Simulation summary

Formula; Symmetry; System; Method; Remark; Result; experiment
wurtzite GaN; P63mc; -0.75% biaxial strain in the (0001) plane; PBE; -; "energy relative to the unstrained structure 1.595 meV atom⁻¹; ⟨σ∥⟩ (tension positive) -2.997 GPa"; -
TiSiO4; #216; -; RPBE; doubtful; hole eff. mass (directional harmonic avg.) 1.674 m₀; -
InLiO; #123; -2.25% biaxial strain in the (001) plane; PBEsol; -; volume 13 Å^3/atom; -
Ir2CoNi5Si8; #6; at 3 GPa; PBE; -; volume 13 Å^3/atom; -
BiScO3; #140; -; PBE; -; hole eff. mass (directional harmonic avg.) 0.913 m₀; -
Fe3Si; #221; -; PBE; -; net magnetic moment μ 1.6 μB/atom; Fe3Si (D0_3, Fm-3m): saturation moment per atom = 1.27 μB (6.5 K, bulk, prepared at 800 C)
HfTaTiSi6; P2; -; MACE-MPA-0 (machine-learned potential); -; bulk elastic modulus 194 GPa; -
zinc-blende Si0.5Ge0.5; -; -; PBE; doubtful: it includes the strain energy of another functional's geometry; energy per atom referenced to the Cm structure 8.56 meV atom⁻¹; -
BaPbTi2O6; #44; -0.5% biaxial strain in the (001) plane; r2SCAN; -; volume 13 Å^3/atom; -
InGa3Se4; P3m1; -1.2% uniaxial strain along [11-20]; HSE06+D3(BJ); -; calculated min. direct gap 1.485 eV; -
CaMgCl4; P4/mmm; -; PBE; doubtful; hole eff. mass (directional harmonic avg.) 0.943 m₀; -
VW2MoSi8; #10; +1% biaxial strain in the (010) plane; PBE; -; volume 14 Å^3/atom; -